Computed values

- niobium gallium carbide Nb₄GaC₃ (P6₃/mmc, hexagonal): r2SCAN meta-GGA volume 13 Å^3/atom
- samarium nickel germanide SmNi₃Ge₃ (I4/mmm, tetragonal), (1 1 6) surface plane, treated as non-magnetic: r2SCAN meta-GGA surface energy per unit area 1.1 J/m²
- gadolinium iridium telluride Gd₂IrTe (Cmcm, orthorhombic): r²SCAN+rVV10 D_calc 10.21 g/cm³, energy relative to competing phases 48 meV atom⁻¹, E_coh per atom 5.84 eV per atom, DOS(E_F) 0.45 per eV per atom
- tantalum manganese boride TaMnB (Pnma, orthorhombic): r2SCAN meta-GGA magnetization M 0.0 μB/atom
- intermetallic Ni₅Zn₈(1 1 0) surface (I-43m, cubic): RPBE (remark: relaxed again to a volume 8% larger than its try's) DFT (RPBE) adsorption energy for H* -0.43 eV, *OH adsorption energy ΔE from RPBE -0.11 eV, RPBE adsorption energy difference ΔE_H − ΔE_OH -0.32 eV
- rubidium chromium selenide Rb₄CrSe₄ (P4₂/nmc, tetragonal): HSE06 hybrid DFT calculated direct band gap 1.99 eV, calculated E_g^SOC 1.87 eV
- BaCu11 (I41/amd): r2SCAN meta-GGA compression modulus 101 GPa
- yttrium magnesium indium sulfide YMgInS₄ (P4₁22, tetragonal), (1 1 0) surface plane: r²SCAN+rVV10 (remark: may be polar) surface energy per unit area 0.9 J/m²
- anatase HfO₂ (I4₁/amd, tetragonal): r2SCAN meta-GGA D_calc 8.32 g/cm³, energy relative to competing phases 33 meV atom⁻¹, E_coh per atom 7.78 eV per atom; vs observed: HfO2 (phase not stated): density = 10.108 g/cm³ (X-ray diffraction), cohesive energy = 7.815 eV per atom (heats of formation)
- mercury niobium oxide Hg₂Nb₂O₇ (Ima2, orthorhombic): r2SCAN meta-GGA heat of formation -2.0 eV per atom
- GeLaN₃Sc₄ (Cmcm, orthorhombic): r2SCAN meta-GGA compression modulus 110 GPa
- Na3GaO(O2)2 (P-1): r2SCAN meta-GGA magnetization M 0.0 μB/atom